Computed values

formula & space group & functional & remark & electron effective mass [electron masses] \\
\hline
Be6SeS5 & P31m & r2SCAN+D3(BJ) & - & 0.51 \\
Ba2PbF6 & Immm & r2SCAN meta-GGA & - & 0.93 \\
ordered Ga0.5Al0.5Se0.5S0.5 & P3m1 & PBEsol+D3 & - & 0.56 \\
ordered Al0.75In0.25As0.25Sb0.75 & Cm & OFR2 & doubtful & 0.16 \\